Relaxed structures from a DFT study of Al on Si's site next to Be on Si's site in SiC (P63mc)

They can include metastable forms and reference structures, such as a clean host or a free molecule. Learned potentials proposed many of the starting structures, and made any amorphous part.

A periodic cell (AlBeC200Si198, charge -1, net moment 2 μB), relaxed in DD-r2SCAN (15.1% exact exchange):
400
Lattice="15.3472 0 0 -7.6736 13.291 0 0 0 20.0951" pbc="T T T"
Si 3.069 0.001 -0.001
Si 6.138 0 -0.001
Si 12.278 0.001 -0.001
Si 4.604 2.659 -0.001
Si 7.673 2.659 -0.001
Si 10.743 2.659 0
Si -3.07 5.317 0
Si 0.001 5.317 -0.001
Si 3.07 5.317 0
Si 6.139 5.317 0
Si 9.208 5.317 0.001
Si -4.605 7.975 -0.001
Si -1.534 7.975 -0.001
Si 1.535 7.975 0
Si 4.605 7.975 0
Si 7.674 7.975 0.001
Si -6.14 10.633 0
Si -3.07 10.633 0
Si 0 10.633 -0.001
Si 3.07 10.633 -0.001
Si 6.139 10.633 0
C 0.001 -0.001 1.875
C 3.069 0.001 1.881
C 6.138 0 1.882
C 12.278 0.001 1.88
C -1.534 2.659 1.877
C 1.539 2.661 1.876
C 4.605 2.659 1.882
C 7.671 2.659 1.879
C 10.741 2.658 1.88
C -3.07 5.318 1.88
C 0.002 5.318 1.88
C 3.071 5.318 1.883
C 6.139 5.317 1.884
C 9.209 5.317 1.883
C -4.606 7.976 1.881
C -1.534 7.976 1.88
C 1.535 7.975 1.883
C 4.605 7.976 1.884
C 7.674 7.975 1.884
C -6.14 10.633 1.882
C -3.07 10.633 1.883
C 0 10.633 1.882
C 3.069 10.632 1.882
C 6.139 10.634 1.882
C 1.533 13.29 1.877
Si 0.005 1.772 2.502
Si 3.07 1.773 2.511
Si 6.139 1.773 2.512
Si 9.205 1.771 2.508
Si 12.277 1.775 2.511
Si -1.534 4.432 2.51
Si 1.535 4.431 2.512
Si 4.605 4.431 2.513
Si 7.675 4.43 2.514
Si 10.744 4.429 2.517
Si -3.07 7.091 2.51
Si 0 7.089 2.513
Si 3.07 7.089 2.514
Si 6.14 7.089 2.514
Si 9.209 7.088 2.514
Si -4.606 9.748 2.513
Si -1.535 9.747 2.512
Si 1.535 9.747 2.513
Si 4.605 9.748 2.513
Si 7.673 9.748 2.514
Si -6.14 12.406 2.512
Si -3.071 12.405 2.512
Si -0.001 12.405 2.511
Si 3.068 12.406 2.507
Si 6.141 12.407 2.511
C 0.015 1.77 4.376
C 3.073 1.773 4.399
C 6.137 1.771 4.4
C 9.2 1.767 4.387
C 12.279 1.777 4.394
C -1.532 4.434 4.391
C 1.538 4.432 4.4
C 4.606 4.431 4.402
C 7.674 4.43 4.402
C 10.744 4.428 4.402
C -3.069 7.095 4.39
C 0.001 7.089 4.402
C 3.071 7.09 4.403
C 6.14 7.089 4.403
C 9.208 7.088 4.403
C -4.607 9.749 4.402
C -1.536 9.748 4.401
C 1.535 9.748 4.402
C 4.605 9.749 4.403
C 7.672 9.749 4.403
C -6.141 12.408 4.397
C -3.072 12.405 4.401
C -0.003 12.403 4.4
C 3.064 12.404 4.394
C 6.141 12.408 4.397
Si -0.006 0.014 5.037
Si 3.064 0.001 5.024
Si 6.136 0 5.023
Si 9.205 0.001 5.022
Si 12.286 0.011 5.009
Si 10.733 2.65 5.032
Si -1.518 2.651 5.013
Si 1.538 2.658 5.021
Si 4.605 2.658 5.024
Si 7.673 2.655 5.024
Si -3.065 5.32 5.029
Si -0.001 5.313 5.024
Si 3.071 5.317 5.025
Si 6.142 5.316 5.025
Si 9.214 5.313 5.027
Si -4.603 7.975 5.024
Si -1.537 7.974 5.025
Si 1.534 7.974 5.024
Si 4.606 7.977 5.025
Si 7.675 7.976 5.025
Si -6.142 10.64 5.025
Si -3.072 10.633 5.024
Si -0.002 10.633 5.025
Si 3.07 10.636 5.024
Si 6.139 10.64 5.026
C -1.423 2.615 6.843
C 0.006 0.014 6.891
C 3.068 0.002 6.907
C 10.667 2.613 6.878
C 1.563 2.661 6.904
C 4.607 2.66 6.907
C 7.657 2.658 6.908
C 0.006 5.319 6.907
C 3.075 5.32 6.909
C 6.141 5.318 6.909
C 9.211 5.313 6.909
C -3.052 5.371 6.878
C -4.608 7.981 6.907
C -1.528 7.983 6.908
C 1.536 7.975 6.908
C 4.607 7.976 6.909
C 7.674 7.975 6.908
C -3.073 10.634 6.907
C -0.002 10.631 6.908
C 3.064 10.628 6.908
C 6.139 10.633 6.909
C 9.2 10.643 6.909
C 4.481 13.226 6.86
C -1.541 13.289 6.906
C 1.515 13.273 6.906
Si 1.516 0.893 7.536
Si 4.599 0.889 7.537
Si 7.665 0.888 7.537
Si 10.716 0.905 7.546
Si 0.02 3.529 7.534
Si 3.079 3.546 7.537
Si 6.137 3.544 7.536
Si 9.207 3.53 7.53
Si -1.539 6.201 7.531
Si 1.537 6.2 7.538
Si 4.608 6.204 7.537
Si 7.68 6.201 7.536
Si 10.758 6.193 7.532
Si -3.069 8.86 7.535
Si -0.001 8.861 7.536
Si 3.071 8.856 7.539
Si 6.143 8.863 7.538
Si 9.205 8.867 7.537
Si -4.61 11.523 7.535
Si -1.538 11.518 7.536
Si 1.53 11.515 7.539
Si 7.654 11.553 7.541
Al 12.272 3.491 7.563
Si 4.614 11.51 7.552
Be 13.921 0.962 7.683
C 1.531 0.888 9.427
C 4.602 0.886 9.427
C 7.67 0.885 9.428
C 10.736 0.887 9.433
C 13.806 0.886 9.446
C 0.001 3.541 9.427
C 3.071 3.545 9.428
C 6.139 3.544 9.428
C 9.209 3.541 9.428
C -1.535 6.201 9.427
C 1.536 6.202 9.428
C 4.606 6.203 9.427
C 7.675 6.203 9.427
C 10.747 6.199 9.427
C -3.069 8.86 9.426
C 0 8.86 9.428
C 3.07 8.86 9.428
C 6.14 8.862 9.428
C 9.208 8.862 9.427
C -4.606 11.52 9.426
C -1.536 11.518 9.427
C 1.533 11.518 9.429
C 4.604 11.517 9.433
C 7.67 11.523 9.429
C 12.279 3.538 9.522
Si 3.062 0.003 10.045
Si 6.137 0 10.046
Si 9.21 0.002 10.049
Si 12.294 0.016 10.035
Si 15.322 0.015 10.039
Si 1.529 2.657 10.046
Si 4.604 2.659 10.047
Si 7.677 2.659 10.047
Si -0.004 5.31 10.043
Si 3.07 5.316 10.047
Si 6.141 5.316 10.046
Si 9.214 5.312 10.043
Si -1.536 7.969 10.045
Si 1.534 7.973 10.047
Si 4.606 7.975 10.047
Si 7.675 7.975 10.046
Si 10.744 7.97 10.044
Si -3.072 10.632 10.045
Si -0.001 10.632 10.047
Si 3.07 10.635 10.049
Si 6.14 10.637 10.049
Si 9.203 10.637 10.044
Si 13.803 2.64 10.054
Si 10.754 2.661 10.063
Si 12.282 5.299 10.057
C 3.069 0 11.932
C 6.137 -0.001 11.932
C 1.536 2.658 11.934
C 4.604 2.658 11.933
C 7.672 2.657 11.934
C -3.069 5.325 11.948
C 0 5.316 11.932
C 3.07 5.317 11.932
C 6.139 5.316 11.932
C 9.209 5.316 11.932
C -4.604 7.975 11.932
C -1.535 7.975 11.933
C 1.534 7.974 11.932
C 4.604 7.975 11.933
C 7.674 7.975 11.932
C -6.139 10.633 11.931
C -3.071 10.633 11.931
C -0.002 10.632 11.933
C 3.068 10.632 11.934
C 6.138 10.633 11.934
C -7.67 13.289 11.937
C 1.531 13.289 11.935
C 4.598 13.289 11.935
C -1.526 2.657 11.953
C 10.734 2.653 11.952
Si 0 1.77 12.565
Si 3.068 1.772 12.559
Si 6.138 1.772 12.559
Si 9.207 1.77 12.567
Si 12.28 1.771 12.562
Si -1.536 4.427 12.563
Si 1.533 4.429 12.558
Si 4.604 4.43 12.559
Si 7.675 4.429 12.559
Si 10.745 4.428 12.563
Si -3.07 7.089 12.564
Si -0.001 7.086 12.558
Si 3.069 7.088 12.559
Si 6.14 7.089 12.559
Si 9.209 7.087 12.558
Si -4.606 9.746 12.557
Si -1.536 9.746 12.558
Si 1.534 9.747 12.559
Si 4.604 9.748 12.559
Si 7.673 9.748 12.558
Si -6.142 12.406 12.559
Si -3.072 12.405 12.558
Si -0.001 12.405 12.559
Si 3.07 12.407 12.56
Si 6.137 12.41 12.557
C -4.605 9.747 14.45
C -3.07 12.405 14.45
C 0.003 1.771 14.458
C 3.07 1.772 14.451
C 6.138 1.772 14.451
C 9.205 1.77 14.457
C 12.277 1.771 14.456
C -1.534 4.432 14.457
C 1.535 4.43 14.451
C 4.604 4.43 14.45
C 7.673 4.43 14.451
C 10.742 4.431 14.455
C -3.07 7.092 14.456
C 0 7.089 14.451
C 3.069 7.089 14.45
C 6.139 7.089 14.45
C 9.208 7.089 14.451
C -1.535 9.747 14.45
C 1.534 9.746 14.451
C 4.603 9.747 14.451
C 7.673 9.747 14.45
C -6.138 12.404 14.452
C -0.002 12.404 14.451
C 3.067 12.404 14.453
C 6.138 12.405 14.452
Si 0 -0.001 15.071
Si 3.069 0 15.07
Si 6.138 0 15.07
Si 9.207 -0.001 15.072
Si 12.277 0 15.071
Si -1.534 2.658 15.071
Si 1.535 2.658 15.071
Si 4.604 2.658 15.07
Si 7.673 2.658 15.072
Si 10.743 2.657 15.071
Si -3.069 5.317 15.072
Si -0.001 5.316 15.071
Si 3.069 5.316 15.069
Si 6.139 5.316 15.07
Si 9.209 5.316 15.071
Si -4.604 7.975 15.071
Si -1.535 7.975 15.071
Si 1.534 7.975 15.07
Si 4.604 7.975 15.07
Si 7.674 7.975 15.07
Si -6.139 10.633 15.07
Si -3.07 10.633 15.069
Si -0.001 10.633 15.07
Si 3.069 10.633 15.07
Si 6.139 10.634 15.069
C 0 -0.001 16.956
C 3.07 0 16.955
C 6.138 0 16.955
C 9.207 -0.001 16.957
C 12.277 -0.001 16.956
C -1.535 2.659 16.956
C 1.536 2.659 16.956
C 4.604 2.659 16.954
C 7.672 2.659 16.956
C 10.742 2.658 16.956
C -3.07 5.317 16.957
C 0.001 5.317 16.956
C 3.07 5.317 16.954
C 6.139 5.317 16.955
C 9.207 5.317 16.956
C -4.605 7.975 16.956
C -1.534 7.975 16.956
C 1.535 7.975 16.955
C 4.604 7.975 16.955
C 7.673 7.975 16.955
C -6.139 10.632 16.955
C -3.07 10.633 16.955
C 0 10.633 16.955
C 3.069 10.632 16.955
C 6.138 10.632 16.955
Si 1.535 0.886 17.582
Si 4.604 0.887 17.583
Si 7.673 0.886 17.583
Si 10.743 0.886 17.583
Si 13.812 0.886 17.582
Si 0 3.545 17.583
Si 3.07 3.545 17.583
Si 6.138 3.545 17.583
Si 9.208 3.545 17.584
Si 12.277 3.544 17.583
Si -1.535 6.203 17.584
Si 1.535 6.203 17.583
Si 4.604 6.203 17.583
Si 7.673 6.203 17.584
Si 10.743 6.203 17.584
Si -3.07 8.861 17.583
Si 0 8.861 17.583
Si 3.069 8.861 17.583
Si 6.139 8.861 17.583
Si 9.208 8.861 17.583
Si -4.605 11.519 17.583
Si -1.535 11.519 17.583
Si 1.534 11.518 17.583
Si 4.604 11.519 17.583
Si 7.673 11.519 17.583
C 1.535 0.887 19.471
C 4.604 0.887 19.472
C 7.673 0.887 19.472
C 10.742 0.886 19.472
C 13.812 0.886 19.471
C 0.001 3.545 19.472
C 3.071 3.546 19.471
C 6.138 3.546 19.472
C 9.207 3.545 19.473
C 12.277 3.545 19.472
C -1.535 6.203 19.473
C 1.536 6.203 19.473
C 4.605 6.203 19.473
C 7.673 6.203 19.474
C 10.742 6.203 19.473
C -3.07 8.861 19.473
C 0.001 8.861 19.473
C 3.07 8.86 19.473
C 6.139 8.861 19.473
C 9.207 8.861 19.473
C -4.605 11.519 19.473
C -1.535 11.519 19.473
C 1.534 11.518 19.472
C 4.604 11.519 19.473
C 7.673 11.518 19.471
Si 0 0 20.091
Si 9.208 0 20.092
Si -1.535 2.659 20.093
Si 1.536 2.66 20.091

A periodic cell (AlBeC200Si198, charge -2, net moment 1 μB), relaxed in DD-r2SCAN (15.1% exact exchange):
400
Lattice="15.3472 0 0 -7.6736 13.291 0 0 0 20.0951" pbc="T T T"
Si 0.001 0.001 -0.002
Si 12.277 0.001 -0.002
Si -1.535 2.659 0
Si 10.742 2.659 -0.001
Si -3.071 5.317 0
Si -0.001 5.316 0
Si 3.069 5.315 -0.002
Si 6.139 5.316 -0.001
Si 9.207 5.317 -0.002
Si -4.605 7.975 -0.002
Si -1.536 7.975 -0.001
Si 1.534 7.975 -0.002
Si 4.604 7.974 -0.001
Si 7.674 7.975 -0.002
Si -6.138 10.633 -0.001
Si 3.069 10.633 -0.002
Si 6.139 10.633 -0.001
C 0 0 1.883
C 3.07 0 1.882
C 6.139 0 1.88
C 9.208 0 1.882
C 12.277 0 1.882
C -1.535 2.658 1.884
C 1.535 2.658 1.883
C 4.604 2.658 1.882
C 7.674 2.658 1.882
C 10.743 2.658 1.883
C -3.07 5.317 1.884
C 0 5.317 1.884
C 3.069 5.317 1.883
C 6.139 5.317 1.883
C 9.208 5.316 1.883
C -4.604 7.975 1.883
C -1.535 7.975 1.883
C 1.535 7.975 1.882
C 4.604 7.975 1.883
C 7.674 7.975 1.883
C -6.139 10.632 1.883
C -3.069 10.632 1.882
C 0 10.633 1.882
C 3.069 10.633 1.883
C 6.139 10.632 1.883
Si 0.002 1.773 2.515
Si 3.069 1.772 2.514
Si 6.139 1.772 2.511
Si 9.208 1.772 2.512
Si 12.278 1.772 2.513
Si -1.534 4.43 2.514
Si 1.535 4.429 2.515
Si 4.604 4.43 2.513
Si 7.673 4.43 2.513
Si 10.743 4.43 2.514
Si -3.069 7.089 2.514
Si 0 7.089 2.513
Si 3.069 7.088 2.512
Si 6.139 7.088 2.513
Si 9.208 7.089 2.513
Si -4.604 9.747 2.513
Si -1.535 9.747 2.512
Si 1.535 9.747 2.513
Si 4.604 9.747 2.513
Si 7.674 9.747 2.513
Si -6.138 12.405 2.513
Si -3.069 12.405 2.511
Si -0.001 12.405 2.512
Si 3.069 12.405 2.513
Si 6.139 12.405 2.512
C 0.002 1.772 4.402
C 3.071 1.772 4.401
C 6.142 1.77 4.398
C 9.21 1.771 4.4
C 12.278 1.771 4.4
C -1.534 4.43 4.402
C 1.536 4.429 4.402
C 4.605 4.43 4.4
C 7.674 4.43 4.402
C 10.744 4.43 4.403
C -3.068 7.088 4.403
C 0.001 7.089 4.4
C 3.07 7.09 4.399
C 6.139 7.088 4.402
C 9.209 7.088 4.402
C -4.603 9.746 4.402
C -1.533 9.746 4.4
C 1.535 9.747 4.401
C 4.604 9.747 4.401
C 7.674 9.746 4.402
C -6.138 12.404 4.4
C -3.066 12.403 4.398
C 0.001 12.404 4.401
C 3.07 12.404 4.401
C 6.138 12.404 4.399
Si 0 -0.001 5.026
Si 3.073 -0.001 5.026
Si 6.139 0 5.026
Si 9.209 -0.001 5.025
Si 12.279 -0.001 5.026
Si -1.533 2.656 5.027
Si 1.538 2.657 5.04
Si 4.606 2.656 5.026
Si 7.674 2.656 5.025
Si 10.744 2.657 5.026
Si -3.067 5.315 5.028
Si 0.003 5.316 5.027
Si 3.07 5.317 5.026
Si 6.138 5.315 5.027
Si 9.209 5.315 5.026
Si -4.603 7.975 5.026
Si -1.533 7.974 5.026
Si 1.536 7.974 5.026
Si 4.604 7.974 5.026
Si 7.674 7.975 5.026
Si -6.138 10.634 5.027
Si -3.068 10.633 5.025
Si 0.001 10.633 5.025
Si 3.07 10.633 5.025
Si 6.139 10.633 5.026
C 9.21 -0.001 6.907
C 12.278 -0.001 6.907
C 1.539 2.656 6.918
C 4.613 2.655 6.897
C 7.677 2.657 6.904
C 10.744 2.657 6.906
C 13.811 2.655 6.901
C -3.067 5.315 6.909
C 0.002 5.319 6.901
C 3.072 5.321 6.899
C 6.14 5.316 6.907
C 9.21 5.316 6.907
C -4.603 7.974 6.907
C -1.533 7.974 6.906
C 1.536 7.975 6.907
C 4.605 7.976 6.906
C 7.675 7.974 6.907
C -6.138 10.632 6.907
C -3.066 10.63 6.904
C 0.002 10.632 6.907
C 3.07 10.632 6.907
C 6.139 10.631 6.906
C -4.597 13.286 6.897
C -1.532 13.29 6.905
C 7.671 13.286 6.899
Si 4.602 0.887 7.545
Si 7.673 0.886 7.539
Si 10.745 0.885 7.539
Si 13.818 0.886 7.539
Si 6.14 3.541 7.544
Si 9.209 3.542 7.539
Si 12.281 3.541 7.542
Si -1.53 6.201 7.542
Si 1.538 6.198 7.539
Si 4.604 6.202 7.543
Si 7.673 6.201 7.54
Si 10.745 6.201 7.539
Si -3.067 8.861 7.539
Si 0.002 8.86 7.539
Si 3.07 8.859 7.539
Si 6.139 8.861 7.539
Si 9.209 8.862 7.54
Si -4.6 11.52 7.544
Si -1.535 11.52 7.539
Si 1.535 11.519 7.538
Si 4.606 11.519 7.539
Si 7.674 11.52 7.543
Si 1.54 0.869 7.553
Si -0.003 3.546 7.553
Si 3.087 3.548 7.553
C 1.541 0.786 9.393
C 4.605 0.885 9.424
C 7.676 0.885 9.426
C 10.744 0.884 9.427
C 13.815 0.885 9.426
C 6.161 3.543 9.421
C 9.212 3.543 9.426
C 12.265 3.541 9.429
C -0.067 3.583 9.403
C 3.159 3.589 9.393
C -1.538 6.215 9.429
C 1.537 6.201 9.426
C 4.613 6.218 9.429
C 7.676 6.203 9.426
C 10.744 6.202 9.427
C -3.067 8.858 9.426
C 0.002 8.861 9.427
C 3.07 8.862 9.427
C 6.139 8.86 9.427
C 9.209 8.858 9.426
C -4.592 11.501 9.421
C -1.532 11.517 9.426
C 1.535 11.519 9.427
C 4.604 11.518 9.427
C 7.664 11.504 9.429
Si 6.129 0.006 10.05
Si 9.207 0.001 10.048
Si 12.284 0.003 10.048
Al 1.572 2.637 10.038
Si -1.528 2.667 10.044
Si 7.675 2.66 10.05
Si 10.741 2.659 10.048
Si -3.066 5.315 10.047
Si -0.004 5.306 10.044
Si 3.082 5.303 10.044
Si 6.139 5.31 10.049
Si 9.209 5.315 10.047
Si -4.603 7.975 10.047
Si -1.536 7.976 10.048
Si 1.536 7.968 10.048
Si 4.608 7.975 10.049
Si 7.675 7.974 10.048
Si -6.134 10.636 10.049
Si -3.071 10.631 10.05
Si -0.002 10.634 10.048
Si 3.07 10.633 10.048
Si 6.14 10.629 10.049
Si -7.656 13.287 10.044
Si 4.606 2.664 10.074
Si -4.608 13.286 10.074
C 6.137 0.001 11.93
C 9.207 -0.001 11.932
C 4.611 2.666 11.924
C 7.679 2.657 11.933
C 10.74 2.657 11.933
C 13.801 2.657 11.935
C -3.069 5.316 11.933
C -0.005 5.327 11.935
C 3.072 5.321 11.934
C 6.137 5.321 11.933
C 9.208 5.317 11.932
C -4.604 7.974 11.932
C -1.535 7.978 11.933
C 1.536 7.977 11.933
C 4.605 7.978 11.933
C 7.673 7.975 11.932
C -3.066 10.629 11.933
C 0 10.634 11.932
C 3.069 10.633 11.933
C 6.136 10.631 11.933
C 9.203 10.632 11.933
C -4.607 13.282 11.924
C 4.603 13.289 11.933
C 7.671 13.287 11.934
C 1.41 2.73 11.984
Si 6.105 1.787 12.545
Si -3.099 12.427 12.545
Be 3.238 1.675 12.611
Si -0.004 1.76 12.587
Si 9.202 1.773 12.559
Si 12.275 1.772 12.56
Si -1.529 4.427 12.56
Si 1.543 4.44 12.587
Si 4.595 4.394 12.55
Si 7.666 4.428 12.554
Si 10.743 4.43 12.557
Si -3.069 7.089 12.557
Si -0.001 7.091 12.56
Si 3.073 7.082 12.557
Si 6.138 7.084 12.556
Si 9.207 7.089 12.556
Si 1.533 9.747 12.558
Si 4.605 9.747 12.56
Si -4.606 9.754 12.554
Si -1.539 9.752 12.559
Si 7.677 9.75 12.556
Si -6.112 12.431 12.55
Si -0.011 12.411 12.556
Si 3.068 12.406 12.558
Si 6.146 12.405 12.557
C 6.134 1.775 14.447
C 7.672 4.431 14.449
C 9.207 7.089 14.45
C -4.606 9.748 14.449
C -3.074 12.408 14.447
C -0.003 12.407 14.449
C -0.015 1.764 14.474
C 3.062 1.776 14.454
C 9.205 1.773 14.452
C 12.272 1.772 14.453
C -1.534 4.43 14.455
C 1.535 4.448 14.474
C 4.602 4.433 14.451
C 10.742 4.431 14.451
C -3.07 7.089 14.451
C -0.003 7.093 14.453
C 3.069 7.093 14.453
C 6.138 7.09 14.451
C -1.537 9.75 14.452
C 1.533 9.749 14.451
C 4.602 9.748 14.452
C 7.672 9.747 14.451
C -6.143 12.406 14.451
C 3.067 12.406 14.451
C 6.135 12.403 14.452
Si 3.062 0.033 15.046
Si 1.556 2.646 15.043
Si 4.572 2.648 15.046
Si 6.128 0.007 15.059
Si 9.203 0.001 15.067
Si 12.277 0 15.068
Si 7.661 2.656 15.063
Si 10.739 2.657 15.068
Si 13.812 2.655 15.075
Si -3.068 5.316 15.068
Si 0.003 5.318 15.075
Si 3.072 5.316 15.072
Si 6.131 5.312 15.064
Si 9.204 5.316 15.066
Si -4.605 7.978 15.066
Si -1.536 7.979 15.068
Si 1.534 7.975 15.068
Si 4.603 7.974 15.068
Si 7.671 7.976 15.067
Si -6.139 10.642 15.064
Si -3.074 10.645 15.063
Si -0.004 10.637 15.067
Si 3.068 10.634 15.068
Si 6.139 10.634 15.068
Si -7.672 13.289 15.072
C 6.136 0.002 16.952
C 9.206 0.001 16.955
C 12.276 0.001 16.956
C 1.529 2.662 16.954
C 4.605 2.662 16.955
C 7.672 2.66 16.954
C 10.741 2.66 16.956
C 13.807 2.66 16.962
C -3.071 5.318 16.956
C -0.004 5.32 16.962
C 3.071 5.32 16.961
C 6.139 5.318 16.955
C 9.207 5.317 16.954
C -4.605 7.975 16.954
C -1.537 7.976 16.956
C 1.533 7.976 16.956
C 4.604 7.975 16.956
C 7.673 7.975 16.955
C -6.14 10.632 16.955
C -3.072 10.634 16.954
C -0.002 10.634 16.955
C 3.068 10.634 16.956
C 6.138 10.633 16.956
C -4.607 13.289 16.955
C 7.671 13.288 16.961
Si 1.537 0.89 17.577
Si 4.597 0.89 17.574
Si 7.668 0.888 17.578
Si 10.741 0.887 17.581
Si 13.813 0.887 17.583
Si 0.002 3.543 17.581
Si 3.067 3.54 17.577
Si 6.133 3.543 17.578
Si 9.204 3.544 17.58
Si 12.276 3.545 17.584
Si -1.536 6.204 17.584
Si 1.535 6.202 17.583
Si 4.604 6.201 17.583
Si 7.671 6.202 17.58
Si 10.741 6.204 17.581
Si -3.071 8.864 17.58
Si -0.002 8.862 17.581
Si 3.069 8.861 17.581
Si 6.138 8.861 17.581
Si 9.207 8.863 17.58
Si -4.606 11.525 17.578
Si -1.539 11.523 17.578
Si 1.533 11.52 17.581
Si 4.604 11.52 17.581
Si 7.674 11.52 17.583
C 1.534 0.887 19.474
C 4.603 0.887 19.472
C 7.673 0.887 19.472
C 10.742 0.887 19.473
C 13.811 0.886 19.475
C -0.002 3.546 19.476
C 3.068 3.545 19.474
C 6.139 3.546 19.474
C 9.207 3.545 19.473
C 12.276 3.545 19.476
C -1.537 6.204 19.476
C 1.534 6.203 19.475
C 4.605 6.203 19.475
C 7.673 6.203 19.473
C 10.742 6.203 19.474
C -3.071 8.861 19.473
C -0.001 8.861 19.473
C 3.069 8.861 19.474
C 6.139 8.861 19.474
C 9.208 8.861 19.473
C -4.605 11.518 19.474
C -1.536 11.519 19.472
C 1.534 11.519 19.473
C 4.604 11.519 19.474
C 7.673 11.518 19.475
Si 3.069 0.001 20.091
Si 6.137 0.001 20.091
Si 9.207 0.001 20.092
Si 1.534 2.658 20.093
Si 4.603 2.658 20.091
Si 7.672 2.659 20.092
Si -3.071 10.634 20.092
Si -0.002 10.634 20.092
